Formula; Space group; Case; Method; Remark; Result
AlNb3; Pm-3n; free-standing 0.42 nm diameter [100] nanowire, 4 atoms per repeat, as AlNb3, 300 K, current along the wire; r²SCAN; "not checked against measurements; another spin state competes"; "ballistic-limit conductance (chemical potential shift Δμ = -0.2 eV) 0.617 G₀; ballistic-limit conductance (chemical potential shift Δμ = -0.1 eV) 0.0185 G₀; ballistic-limit conductance (chemical potential shift Δμ = +0.1 eV) 0.0193 G₀; ballistic-limit conductance (chemical potential shift Δμ = +0.2 eV) 0.635 G₀"
Pt2Si; I4/mmm; free-standing 0.63 nm diameter [100] nanowire, 8 atoms per repeat, as Pt5Si3, 300 K, current along the wire; r²SCAN; "not checked against measurements; partly reconstructed from the ideal cut; gapped, so only thermal carriers conduct and the value is very unsure"; "ballistic Landauer conductance 1.18 G₀; ballistic Landauer conductance per cross-sectional area G/A 0.291 ×10¹⁵ S/m²; ballistic conductance per unit area relative to bulk 0.586; conductivity ratio σ/σ_bulk assuming equal, constant relaxation times 0.372"
AlCu3; Pmmn; free-standing 0.49 nm diameter [010] nanowire, with the a axis shorter than b, 8 atoms per repeat, as Al2Cu6, 300 K, current along the wire; RPBE on rescaled r2SCAN geometries; "not checked against measurements; very sensitive to the Fermi level; run without spin, though it may be magnetic"; "ballistic-limit conductance (chemical potential shift Δμ = -0.2 eV) 2.11 G₀; ballistic-limit conductance (chemical potential shift Δμ = -0.1 eV) 2.84 G₀; ballistic-limit conductance (chemical potential shift Δμ = +0.1 eV) 1.30 G₀; ballistic-limit conductance (chemical potential shift Δμ = +0.2 eV) 2.57 G₀"
PdSi; Pnma; free-standing 0.45 nm diameter [100] nanowire, 6 atoms per repeat, as Pd3Si3, 300 K, current along the wire; r²SCAN; "not checked against measurements; partly reconstructed from the ideal cut"; "ballistic-limit conductance (chemical potential shift Δμ = -0.2 eV) 0.320 G₀; ballistic-limit conductance (chemical potential shift Δμ = -0.1 eV) 0.0096 G₀; ballistic-limit conductance (chemical potential shift Δμ = +0.1 eV) 0.0271 G₀; ballistic-limit conductance (chemical potential shift Δμ = +0.2 eV) 0.757 G₀"
RhSi; Pnma; free-standing 0.84 nm diameter [001] nanowire, 26 atoms per repeat, as Rh13Si13, 300 K, current along the wire; PBEsol on rescaled r2SCAN geometries; "not checked against measurements; partly reconstructed from the ideal cut"; "ballistic Landauer conductance 4.07 G₀; ballistic Landauer conductance per cross-sectional area G/A 0.571 ×10¹⁵ S/m²; ballistic conductance per unit area relative to bulk 2.38; conductivity ratio σ/σ_bulk assuming equal, constant relaxation times 1.87"
ScAl; Pm-3m; free-standing 0.58 nm diameter [111] nanowire, 8 atoms per repeat, as Al4Sc4, 300 K, current along the wire; PBEsol on rescaled r2SCAN geometries; "not checked against measurements; partly reconstructed from the ideal cut"; "ballistic-limit conductance (chemical potential shift Δμ = -0.2 eV) 1.33 G₀; ballistic-limit conductance (chemical potential shift Δμ = -0.1 eV) 2.01 G₀; ballistic-limit conductance (chemical potential shift Δμ = +0.1 eV) 2.45 G₀; ballistic-limit conductance (chemical potential shift Δμ = +0.2 eV) 2.69 G₀"
HfSi2; Cmcm; free-standing 0.82 nm diameter [100] nanowire, 12 atoms per repeat, as Hf4Si8, 300 K, current along the wire; RPBE on rescaled r2SCAN geometries; "not checked against measurements; partly reconstructed from the ideal cut"; "ballistic Landauer conductance 3.10 G₀; ballistic Landauer conductance per cross-sectional area G/A 0.443 ×10¹⁵ S/m²; ballistic conductance per unit area relative to bulk 1.17; conductivity ratio σ/σ_bulk assuming equal, constant relaxation times 0.539"
Ru2Si; Pnma; free-standing 0.79 nm diameter [010] nanowire, 15 atoms per repeat, as Ru10Si5, 300 K, current along the wire; RPBE on rescaled r2SCAN geometries; "not checked against measurements; functionals differ widely on its moments; very sensitive to the Fermi level"; "ballistic-limit conductance (chemical potential shift Δμ = -0.2 eV) 3.92 G₀; ballistic-limit conductance (chemical potential shift Δμ = -0.1 eV) 4.30 G₀; ballistic-limit conductance (chemical potential shift Δμ = +0.1 eV) 3.30 G₀; ballistic-limit conductance (chemical potential shift Δμ = +0.2 eV) 3.36 G₀"
Al3Zr; I4/mmm; free-standing 0.56 nm diameter [110] nanowire, D023 structure, 8 atoms per repeat, as Al6Zr2, 300 K, current along the wire; RPBE on rescaled r2SCAN geometries; "not checked against measurements; partly reconstructed from the ideal cut"; "ballistic-limit conductance (chemical potential shift Δμ = -0.2 eV) 3.38 G₀; ballistic-limit conductance (chemical potential shift Δμ = -0.1 eV) 2.58 G₀; ballistic-limit conductance (chemical potential shift Δμ = +0.1 eV) 2.83 G₀; ballistic-limit conductance (chemical potential shift Δμ = +0.2 eV) 2.99 G₀"
W2N; I41/amd; free-standing 0.8 nm diameter [100] nanowire, 18 atoms per repeat, as W12N6, 300 K, current along the wire; r²SCAN; "not checked against measurements; partly reconstructed from the ideal cut"; "ballistic-limit conductance (chemical potential shift Δμ = -0.2 eV) 4.52 G₀; ballistic-limit conductance (chemical potential shift Δμ = -0.1 eV) 5.74 G₀; ballistic-limit conductance (chemical potential shift Δμ = +0.1 eV) 4.83 G₀; ballistic-limit conductance (chemical potential shift Δμ = +0.2 eV) 4.17 G₀"
Re; P63/mmc; free-standing 0.64 nm diameter [2-1-10] nanowire, 6 atoms per repeat, 300 K, current along the wire; PBEsol + non-self-consistent spin-orbit coupling on rescaled r2SCAN geometries; not checked against measurements; "ballistic-limit conductance (chemical potential shift Δμ = -0.2 eV) 5.15 G₀; ballistic-limit conductance (chemical potential shift Δμ = -0.1 eV) 5.02 G₀; ballistic-limit conductance (chemical potential shift Δμ = +0.1 eV) 5.80 G₀; ballistic-limit conductance (chemical potential shift Δμ = +0.2 eV) 4.77 G₀"
OsSi; Pm-3m; free-standing 1.18 nm diameter [110] nanowire, 36 atoms per repeat, as Os18Si18, 300 K, current along the wire; PBEsol on rescaled r2SCAN geometries; "not checked against measurements; functionals differ widely on its moments; its moments gain little, and may vanish with more k-points"; "ballistic Landauer conductance 9.88 G₀; ballistic Landauer conductance per cross-sectional area G/A 0.697 ×10¹⁵ S/m²; ballistic conductance per unit area relative to bulk 1.48; conductivity ratio σ/σ_bulk assuming equal, constant relaxation times 0.427"
Al3Ru2; I4/mmm; free-standing 1.09 nm diameter [110] nanowire, 30 atoms per repeat, as Al18Ru12, 300 K, current along the wire; RPBE on rescaled r2SCAN geometries; "not checked against measurements; functionals differ widely on its moments; its moments gain little, and may vanish with more k-points"; "ballistic Landauer conductance 4.97 G₀; ballistic Landauer conductance per cross-sectional area G/A 0.403 ×10¹⁵ S/m²; ballistic conductance per unit area relative to bulk 0.805; conductivity ratio σ/σ_bulk assuming equal, constant relaxation times 0.368"
OsAl; Pm-3m; free-standing 0.96 nm diameter [100] nanowire, 16 atoms per repeat, as Al8Os8, 300 K, current along the wire; r²SCAN; "not checked against measurements; partly reconstructed from the ideal cut"; "ballistic-limit conductance (chemical potential shift Δμ = -0.2 eV) 6.05 G₀; ballistic-limit conductance (chemical potential shift Δμ = -0.1 eV) 8.61 G₀; ballistic-limit conductance (chemical potential shift Δμ = +0.1 eV) 10.2 G₀; ballistic-limit conductance (chemical potential shift Δμ = +0.2 eV) 7.29 G₀"
Ti; P63/mmc; free-standing 0.58 nm diameter [0001] nanowire, 7 atoms per repeat, 300 K, current along the wire; r²SCAN; "not checked against measurements; partly reconstructed from the ideal cut; a lower magnetic state may have been missed; magnetic here, unlike the bulk, perhaps spuriously; gapped, so only thermal carriers conduct and the value is very unsure"; "ballistic Landauer conductance 0.0910 G₀; ballistic Landauer conductance per cross-sectional area G/A 0.0270 ×10¹⁵ S/m²; ballistic conductance per unit area relative to bulk 0.0394; conductivity ratio σ/σ_bulk assuming equal, constant relaxation times 0.0127"
Al3Pt2; P-3m1; free-standing 0.65 nm diameter [10-10] nanowire, 15 atoms per repeat, as Al9Pt6, 300 K, current along the wire; r²SCAN; "not checked against measurements; partly reconstructed from the ideal cut; very sensitive to the Fermi level"; "ballistic Landauer conductance 3.69 G₀; ballistic Landauer conductance per cross-sectional area G/A 0.873 ×10¹⁵ S/m²; ballistic conductance per unit area relative to bulk 1.81; conductivity ratio σ/σ_bulk assuming equal, constant relaxation times 0.917"
Al3Ti; I4/mmm; free-standing 0.47 nm diameter [110] nanowire, D022 structure, 6 atoms per repeat, as Al4Ti2, 300 K, current along the wire; RPBE on rescaled r2SCAN geometries; "not checked against measurements; partly reconstructed from the ideal cut; gapped, so only thermal carriers conduct and the value is very unsure"; "ballistic Landauer conductance 0.0472 G₀; ballistic Landauer conductance per cross-sectional area G/A 0.0205 ×10¹⁵ S/m²; ballistic conductance per unit area relative to bulk 0.0429; conductivity ratio σ/σ_bulk assuming equal, constant relaxation times 0.0120"
Co; P63/mmc; free-standing 1.34 nm diameter [0001] nanowire, 54 atoms per repeat, 300 K, current along the wire; r2SCAN on rescaled PBEsol geometries; "not checked against measurements; a lower magnetic state may have been missed; the k-mesh may miscount a channel"; "ballistic Landauer conductance 16.6 G₀; ballistic Landauer conductance per cross-sectional area G/A 0.896 ×10¹⁵ S/m²; ballistic conductance per unit area relative to bulk 0.656; conductivity ratio σ/σ_bulk assuming equal, constant relaxation times 0.801; G↑/(G↑ + G↓) in the ballistic limit (↑ = majority spin) 61 %"
Si2Zr; Cmcm; free-standing 0.42 nm diameter [001] nanowire, 3 atoms per repeat, as ZrSi2, 300 K, current along the wire; r²SCAN; "not checked against measurements; magnetic here, unlike the bulk, perhaps spuriously; another spin state competes"; "ballistic Landauer conductance 1.42 G₀; ballistic Landauer conductance per cross-sectional area G/A 0.802 ×10¹⁵ S/m²; ballistic conductance per unit area relative to bulk 2.14; conductivity ratio σ/σ_bulk assuming equal, constant relaxation times 1.48; G↑/(G↑ + G↓) in the ballistic limit (↑ = majority spin) 65 %"
RuAl; Pm-3m; free-standing 0.44 nm diameter [111] nanowire, 6 atoms per repeat, as Al3Ru3, 300 K, current along the wire; r²SCAN; "not checked against measurements; magnetic here, unlike the bulk, perhaps spuriously; another spin state competes; another spin state is nearly tied, and may conduct very differently"; "ballistic-limit conductance (chemical potential shift Δμ = -0.2 eV) 1.77 G₀; ballistic-limit conductance (chemical potential shift Δμ = -0.1 eV) 1.09 G₀; ballistic-limit conductance (chemical potential shift Δμ = +0.1 eV) 2.16 G₀; ballistic-limit conductance (chemical potential shift Δμ = +0.2 eV) 2.01 G₀"
Si2Ti; Cmcm; free-standing 1.23 nm diameter [001] nanowire, 30 atoms per repeat, as Ti10Si20, 300 K, current along the wire; r²SCAN; "not checked against measurements; very sensitive to the Fermi level"; "ballistic-limit conductance (chemical potential shift Δμ = -0.2 eV) 3.89 G₀; ballistic-limit conductance (chemical potential shift Δμ = -0.1 eV) 4.20 G₀; ballistic-limit conductance (chemical potential shift Δμ = +0.1 eV) 6.64 G₀; ballistic-limit conductance (chemical potential shift Δμ = +0.2 eV) 5.87 G₀"
Ta2N; P-3m1; free-standing 1.08 nm diameter [2-1-10] nanowire, 21 atoms per repeat, as Ta14N7, 300 K, current along the wire; RPBE on rescaled r2SCAN geometries; not checked against measurements; "ballistic-limit conductance (chemical potential shift Δμ = -0.2 eV) 5.96 G₀; ballistic-limit conductance (chemical potential shift Δμ = -0.1 eV) 4.76 G₀; ballistic-limit conductance (chemical potential shift Δμ = +0.1 eV) 4.62 G₀; ballistic-limit conductance (chemical potential shift Δμ = +0.2 eV) 4.45 G₀"
AlNi; Pm-3m; free-standing 2.33 nm diameter [100] nanowire, 104 atoms per repeat, as Al52Ni52, 300 K, current along the wire; r²SCAN; not checked against measurements; "ballistic-limit conductance (chemical potential shift Δμ = -0.2 eV) 43.6 G₀; ballistic-limit conductance (chemical potential shift Δμ = -0.1 eV) 43.1 G₀; ballistic-limit conductance (chemical potential shift Δμ = +0.1 eV) 41.1 G₀; ballistic-limit conductance (chemical potential shift Δμ = +0.2 eV) 41.8 G₀"
NTa; Fm-3m; free-standing 0.42 nm diameter [111] nanowire, 10 atoms per repeat, as Ta5N5, 300 K, current along the wire; PBEsol + non-self-consistent spin-orbit coupling on rescaled r2SCAN geometries; not checked against measurements; "ballistic-limit conductance (chemical potential shift Δμ = -0.2 eV) 0.632 G₀; ballistic-limit conductance (chemical potential shift Δμ = -0.1 eV) 0.0336 G₀; ballistic-limit conductance (chemical potential shift Δμ = +0.1 eV) 0.0214 G₀; ballistic-limit conductance (chemical potential shift Δμ = +0.2 eV) 0.510 G₀"
Al3Cu2; P-3m1; free-standing 0.43 nm diameter [0001] nanowire, 5 atoms per repeat, as Al3Cu2, 300 K, current along the wire; RPBE on rescaled r2SCAN geometries; not checked against measurements; "ballistic Landauer conductance 1.97 G₀; ballistic Landauer conductance per cross-sectional area G/A 1.01 ×10¹⁵ S/m²; ballistic conductance per unit area relative to bulk 1.64; conductivity ratio σ/σ_bulk assuming equal, constant relaxation times 0.866"